{"compound": "arsenic monosulfide (0 1 0) surface", "space_group": "Pbcn", "method": "r2SCAN+rVV10", "ionization potential [eV]": 5.01}
{"compound": "zinc phosphorus trisulfide (0 0 1) surface", "space_group": "P1̄", "method": "r²SCAN", "ionization potential [eV]": 6.63}